Computed values

Calculations on a vacancy–Mg defect pair (V_O–Mg_Hf) in monoclinic hafnium oxide (P21/c) (charge -1, spin 1/2, on the O site with 3 Hf at a mean 2.08 Å, about C1 symmetry, nucleus: Hf with 6 O at 2.04 to 2.23 Å, 3.39 Å from the atom with the most spin) with r2SCAN on HSE06 geometries (remark: hardly checked against measurements for such a metal; the orbital term is left out, and may be large; the isotropic part lacks core polarization) yield a ¹⁷⁷Hf isotropic hyperfine parameter a_iso of 124 MHz and a dipolar ¹⁷⁷Hf hyperfine coupling constant T (A∥ = a_iso + 2T) of 10.1 MHz.